Calculated properties

[r2SCAN+rVV10 with HSE06 band edges] Ga2AgAsSe2 [I-4m2], C replacing As (C_{As}), in the growth limit that most favours this defect: E_f(q = 0, EF = E_VBM) = 2.43 eV, E_f(q = -1, EF = E_VBM) = 2.48 eV
[hybrid DFT (HSE06)] SrAgAsO4 [Cmcm], Si on As's site (remark: further charges may be stable): E(0/-) - E_VBM = 0.60 eV, E_CBM - E(0/-) = 2.52 eV
[DFT (r2SCAN)] CrRu2Ge(110) surface [Fm-3m], outermost layer CrRu2Ge, subsurface CrRu2Ge, from the bulk band edges: CBM depth below vacuum = 3.95 eV
[r2SCAN+rVV10 with HSE06 band edges] ordered Cd0.2Zn0.8Te0.8S0.2 [Imm2], S vacancy (V_{S}): no. of unpaired electrons for defect charge +2 = 0.00, no. of unpaired electrons for defect charge 0 = 0.00, no. of unpaired electrons for defect charge -1 = 1, no. of unpaired electrons for defect charge -2 = 0.00
[r2SCAN with HSE06 band edges] GaMg2SbN4 [Pmn2_1], Si replacing Ga (Si_{Ga}), Δμ from equilibrium with the host's decomposition products: defect formation energy E^f for a mid-gap Fermi level = 0.36 eV
[r2SCAN+rVV10] SrBi2O4 [C2/m]: energy above the convex hull = 0.0 meV per atom, cohesive energy Ec = 4.54 eV per atom, ρ_calc = 7.61 g/cm³, DFT+SOC formation energy = -1.799 eV per atom; vs observed: density 7.392 g/cm³ (from XRD lattice parameters)
[DFT (r2SCAN)] InPt2Y2(201) surface [P4/mbm], outermost layer Pt, subsurface Y: surface energy per unit area = 1.12 J/m2
[r2SCAN with HSE06 band edges] GaNbO4 [C2/m], N on O's site, site 4i at 0.36 0 0.3, in the growth that favours it most: defect formation energy E^f for a mid-gap Fermi level = 2.36 eV
[r2SCAN+rVV10] Cr4GeTe8 [F-43m], (100) surface, ending in 2 Te over Cr2Te2: WF = 4.97 eV
[DFT (r2SCAN)] Ir2Gd5(100) surface [C2/c], outermost layer Gd, subsurface Ir: WF = 2.71 eV
[r2SCAN+rVV10] Ni2TaTe2 [Pnma], neutral Ta vacancy (V_{Ta}), at the Ta-rich extreme (remark: ends as Ni on Ta's site beside a vacancy of Ni): unrelaxed formation energy E_f = 3.72 eV, change in total magnetic moment = 0.0 μB
[DFT (r2SCAN)] TbPS4 [I41/acd], (101) surface, ending in 3 S over Tb2S2: surface energy per unit area = 0.27 J/m2
[hybrid DFT (HSE06)] tetragonal spinel Cr2CuO4(001) surface, outermost layer half a plane of Cu, subsurface Cr2O4, from the bulk band edges: CBM depth below vacuum = 3.64 eV
[hybrid DFT (HSE06)] Sr3Ge2B6O16(011) surface [P-1], outermost layer O, subsurface SrO, from the bulk band edges: CBM depth below vacuum = 1.29 eV
[r2SCAN with HSE06 band edges] TiCuNaS3 [Pnma], Mn replacing Cu (Mn_{Cu}) (remark: further charges may be stable): emission FWHM at 300 K for hole capture in charge state 0 = 0.33 eV
[r2SCAN+rVV10] Te2Se(11-20) surface [R3m], outermost layer half a plane of Te2Se, subsurface Te2Se, from the bulk band edges: CBM depth below vacuum = 4.72 eV